HgAg3Ti4 (space group I4/mmm) was studied in HSE06 (remark: without LO-TO splitting), where its highest phonon wavenumber at q = 0 (without LO–TO splitting) equals 257 cm⁻¹.
ZrPdAuSn (space group F-43m) (on the lattice of ZrPdCuSn) was studied in PBEsol (remark: without LO-TO splitting), where its highest phonon wavenumber at q = 0 (without LO–TO splitting) equals 175 cm⁻¹.
Within PET-OMAD-S (machine-learned potential), La4N2Se3 (space group C2/c) (remark: without LO-TO splitting) is found to have a highest phonon wavenumber at q = 0 (without LO–TO splitting) of 460 cm⁻¹.
Within r2SCAN, ordered In0.25Al0.75Sb0.25As0.75 (space group Pm) (remark: without LO-TO splitting) is found to have a highest phonon wavenumber at q = 0 (without LO–TO splitting) of 354 cm⁻¹.
Within r2SCAN+D3(BJ), 2H-NbSe2 (remark: without LO-TO splitting) is found to have a highest phonon wavenumber at q = 0 (without LO–TO splitting) of 301 cm⁻¹.
Within HSE06, RbK4CuSb2 (space group R-3m) (remark: without LO-TO splitting) is found to have a highest phonon wavenumber at q = 0 (without LO–TO splitting) of 233 cm⁻¹.
Within HSE06, elpasolite-type AlNaCs2F6 (+1% biaxial strain parallel to (001)) (remark: without LO-TO splitting) is found to have a highest phonon wavenumber at q = 0 (without LO–TO splitting) of 522 cm⁻¹.
wurtzite MgTe (space group P63mc) (+4.5% shear strain between [11-20] and [1-100]) was studied in PBEsol (remark: without LO-TO splitting), where its highest phonon wavenumber at q = 0 (without LO–TO splitting) equals 261 cm⁻¹.
ordered MgSe0.5Te0.5 (space group P3m1) (shear strain of +6.75% between the [0001] and [1-100] directions) was studied in PBEsol (remark: without LO-TO splitting), where its highest phonon wavenumber at q = 0 (without LO–TO splitting) equals 292 cm⁻¹.
Within LDA, wurtzite CdSe (space group P63mc) (+2% biaxial strain parallel to (10-10)) (remark: without LO-TO splitting) is found to have a highest phonon wavenumber at q = 0 (without LO–TO splitting) of 184 cm⁻¹.
BSe (space group Fmm2) was studied in r2SCAN+D3(BJ) (remark: without LO-TO splitting), where its highest phonon wavenumber at q = 0 (without LO–TO splitting) equals 1002 cm⁻¹.
InSbTe3 (space group R3m) (shear strain of +3% between the [1-100] and [0001] directions) was studied in rVV10 (remark: without LO-TO splitting), where its highest phonon wavenumber at q = 0 (without LO–TO splitting) equals 149 cm⁻¹.
Within EAM (force field), Heusler AlPd2Zr (+2% biaxial strain parallel to (001)) (remark: without LO-TO splitting) is found to have a highest phonon wavenumber at q = 0 (without LO–TO splitting) of 220 cm⁻¹.
Within r2SCAN, VSe (space group P63/mmc) (-2.4% biaxial strain in the (0001) plane, other dimensions held) (remark: not the ground state; without LO-TO splitting) is found to have a highest phonon wavenumber at q = 0 (without LO–TO splitting) of 262 cm⁻¹.
SnGe12Si3 (space group P3m1) (+3% biaxial strain in the (0001) plane, other dimensions held) was studied in r2SCAN (remark: without LO-TO splitting), where its highest phonon wavenumber at q = 0 (without LO–TO splitting) equals 385 cm⁻¹.
Pb4CGe3 (space group Amm2) was studied in PET-OMAD-S (machine-learned potential) (remark: without LO-TO splitting), where its highest phonon wavenumber at q = 0 (without LO–TO splitting) equals 687 cm⁻¹.